PET-OMat-S (machine-learned potential) run on intermetallic Rb2CdPb [No. 63], indium replacing lead (InPb), 1 out of 8 finished: substitution energy = 0.46 eV
r2SCAN meta-GGA run on intermetallic CaAu2AgZn2(11-20) slab [No. 164], 8.9-Å-thick slab finished: work function = 3.95 eV
TM run on intermetallic Zr2Ti3Ir [No. 166], tungsten replacing titanium (WTi), 1 out of 12 (remark: doubtful: it includes the strain energy of another functional's geometry) finished: substitution energy = 0.23 eV
SevenNet-l3i5 (machine-learned potential) run on intermetallic Ta5Ru6Pt(001) slab [No. 71], 19.0-Å-thick slab finished: surface energy = 2.26 J/m2
HSEsol run on LaCoGeN [No. 129], neutral interstitial oxygen atom (O_i), calculated in a cell of 32 atoms finished: density of states within about 0.4 eV of the Fermi level = 0.274 states/eV per atom
r2SCAN+D3(BJ)-ATM run on Sr4CaO5 [I4/m], Na substituting for Ca, 1 in 4 (remark: doubtful: the moment doesn't fit the electron count, so bands are partly filled on this k-mesh) finished: calculated widest gap near the Fermi level = 4.017 eV, calculated gap between filled and empty levels = 0.000 eV
rev-vdW-DF2 run on HfTi4Se8Te2 [P-3m1], neutral Ti interstitial, 45-atom cell, from the pure elements (remark: doubtful: it includes the strain energy of another functional's geometry) finished: formation energy = -0.84 eV
DFT-LDA run on Ni7Cu2 [P-31m] finished: density of states within about 0.2 eV of the Fermi level = 1.590 states/eV per atom, spin polarisation near the Fermi level = -67.36 %, largest spin moment on one atom = 0.497 μB
r2SCAN meta-GGA run on hafnium cobalt germanide (Hf4Co7Ge6) [No. 229], iridium replacing cobalt (IrCo) (6-fold site), 1 out of 14 finished: density of states within about 0.4 eV of the Fermi level = 0.465 states/eV per atom
DFT (PBEsol) run on potassium lithium lead oxide (K2Li2PbO4) [No. 12], neutral interstitial fluorine atom (F_i), 27 atoms per supercell, pure elements as reference finished: formation energy = -0.56 eV
DFT-LDA run on zirconium niobium nitride (ZrNb2N) [No. 129], (100) surface, 9.8-Å-thick slab finished: work function = 3.71 eV
MACE-MPA-0 (machine-learned potential) run on CoPdAu2In [P3m1], neutral In vacancy, 30-atom cell, from the pure elements finished: formation energy = 1.83 eV
HSE12s run on Au5Ag3In6Sn2 [Pmm2], neutral In vacancy (site 2 of 4), 32-atom cell finished: density of states within about 0.4 eV of the Fermi level = 0.303 states/eV per atom
MS-B86bl run on intermetallic Au5Ag [No. 123], neutral interstitial nitrogen atom (N_i), 24-site supercell, μ_Ag at the Ag-rich limit (remark: doubtful: it includes the strain energy of another functional's geometry) finished: formation energy = 4.29 eV
HISS+SOC run on Ba7Sb4O(001) slab [No. 12], 9.7-Å-thick slab finished: calculated smallest direct gap = 1.750 eV
r2SCAN+SOC run on intermetallic Zr4NbNi5Sn5 [No. 160], germanium replacing tin (GeSn) (site 5 of 5), 1 out of 15 finished: density of states within about 0.4 eV of the Fermi level = 0.301 states/eV per atom
DFT-LDA run on CsSbF4 (cesium tetrafluoroantimonate) [No. 5], (100) surface, 3.8-Å-thick slab finished: electron affinity = 3.11 eV
LDA+U run on VOF2 (vanadyl difluoride) [No. 44], two-dimensional (2D) nanosheet, 2 monolayers finished: largest spin moment on one atom = 1.063 μB
HSE06 hybrid DFT run on intermetallic Mn3Co(100) slab [No. 139], 3.5-Å-thick slab finished: work function = 3.69 eV
r2SCAN meta-GGA run on GaAlAsSb(100) slab [No. 25], 18.8-Å-thick slab finished: ionization potential = 4.90 eV
DFT (PBEsol) run on SrAgTeF(100) slab [No. 129], 10.7-Å-thick slab finished: surface energy = 0.57 J/m2
HSE06 hybrid DFT run on zirconium titanium carbide (Zr2Ti3C5) [No. 71], (010) surface, 8.9-Å-thick slab finished: density of states within about 0.2 eV of the Fermi level = 0.121 states/eV per atom
r2SCAN meta-GGA run on intermetallic Mg5PdAl [No. 123], neutral aluminum monovacancy (VAl), calculated in a cell of 56 atoms finished: density of states within about 0.4 eV of the Fermi level = 0.344 states/eV per atom
HSE06 hybrid DFT run on intermetallic Mg3NbFe8 [No. 8] finished: density of states within about 0.4 eV of the Fermi level = 0.474 states/eV per atom, spin polarisation near the Fermi level = -20.91 %, largest spin moment on one atom = 3.133 μB
r2SCAN meta-GGA run on ZnReF6 [R-3] finished: lattice constant a = 5.081 Å, lattice constant c = 13.92 Å
HSE06 hybrid DFT run on Hf2Zr3C2N3(110) slab [No. 139], 6.9-Å-thick slab finished: calculated band gap = 0.00 eV
rVV10 run on hafnium zirconium platinum selenide (HfZrPtSe6) [No. 8] finished: shear modulus (Hill average) = 19.96 GPa, Young's modulus (Hill average) = 50.62 GPa, Poisson's ratio (Hill average) = 0.268
HISS run on Sn2OFBr [Cmme] finished: calculated smallest direct gap = 3.046 eV, hole mass (harmonic mean over directions) = 1.285 m_e
r2SCAN meta-GGA run on InGa2N2As(010) slab [No. 44], 7.3-Å-thick slab finished: density of states within about 0.2 eV of the Fermi level = 0.132 states/eV per atom
DFT (PBEsol) run on intermetallic BaZnGa(11-20) slab [No. 194], 4.4-Å-thick slab finished: work function = 2.88 eV
rVV10 run on TiPtSe3Te [No. 8] (remark: doubtful: it relaxed to a cell whose proportions differ from the given one's by over 8%) finished: density of states within about 0.4 eV of the Fermi level = 0.323 states/eV per atom
optPBE-vdW run on FeGa3 (iron trigallide) [No. 136], cobalt replacing iron (CoFe), 1 out of 8 (remark: doubtful: it includes the strain energy of another functional's geometry) finished: substitution energy = 0.01 eV